{"formula": "HfTiCSi", "sg": "Pmc21", "case": "(010) facet, thickness t = 14.4 Å", "xc": "DFT (PBE)", "work function Φ [eV]": 4.0}
{"formula": "L10-ordered MnGa", "case": "(110) facet, thickness t = 7.7 Å", "xc": "r2SCAN meta-GGA", "remark": "doubtful", "work function Φ [eV]": 4.6}
{"formula": "Al", "case": "(111) film, about 12 Å thick, with Ti for the outermost Al", "xc": "DFT-LDA", "work function Φ [eV]": 4.6}
{"formula": "Hf3S2Se2Te2", "case": "neutral missing sulfur atom (v_S) in a sheet, supercell of 27 atoms", "xc": "DFT (PBEsol)", "work function Φ [eV]": 4.7}
{"formula": "GaAl4Sb5", "sg": "Imm2", "case": "(100) surface, 6.5 Å film", "xc": "DFT (PBEsol)", "remark": "doubtful", "work function Φ [eV]": 4.9}
{"formula": "Ta2TiC3", "sg": "I4/mmm", "case": "(110) facet, thickness t = 8.8 Å", "xc": "r2SCAN meta-GGA", "remark": "doubtful", "work function Φ [eV]": 3.6}
{"formula": "NbV2Si6", "sg": "C222", "case": "(001) facet, thickness t = 6.4 Å", "xc": "DFT (PBEsol)", "work function Φ [eV]": 4.3}
{"formula": "CoAs2", "sg": "P21/c", "case": "(001) surface, 10.6 Å film", "xc": "rVV10", "work function Φ [eV]": 4.9}
{"formula": "PdTa2S3Se3", "case": "sheet", "xc": "DFT (PBE)", "remark": "doubtful", "work function Φ [eV]": 5.3}
{"formula": "Ta3Mo3N4", "sg": "P4mm", "case": "(110) surface, 6.4 Å film", "xc": "DFT (PBEsol)", "work function Φ [eV]": 3.7}
{"formula": "CaCo2As2", "sg": "I4/mmm", "case": "(101) facet, thickness t = 3.7 Å", "xc": "DFT (PBE)", "work function Φ [eV]": 4.5}
{"formula": "TaSi2", "case": "(001) film, about 8 Å thick", "xc": "r2SCAN+D3(BJ)", "work function Φ [eV]": 4.1}
{"formula": "MoReS4", "sg": "C2/m", "case": "sheet, 1 layer", "xc": "r2SCAN+D3(BJ)-ATM", "work function Φ [eV]": 4.6}
{"formula": "Ag", "sg": "C2/m", "case": "(100) surface, 8.8 Å film", "xc": "DFT (PBE)", "work function Φ [eV]": 4.2, "lab value": "Ag (Fm-3m): work function = 4.28 eV (single crystal, (100) face)"}
{"formula": "PdNi", "sg": "R-3m", "case": "(11-20) facet, thickness t = 8.1 Å", "xc": "DFT (PBE)", "work function Φ [eV]": 4.6}
{"formula": "LaYC2I2", "sg": "Cm", "case": "sheet, 1 ML", "xc": "WC", "remark": "doubtful", "work function Φ [eV]": 4.5}